DFT results

orthorhombic Al6Re (Cmcm) (0.2 at.% Re-rich) was studied in RPBE + dilute-defect thermodynamics (remark: the same calculation in r2SCAN missed its lab check on diffusion in compounds), where its effective activation energy at 300 °C of diffusion by the Al vacancy, formation plus migration (along c) equals 1.24 eV and its effective activation energy at 300 °C of diffusion by the Al interstitial, formation plus migration (along c) equals 2.00 eV.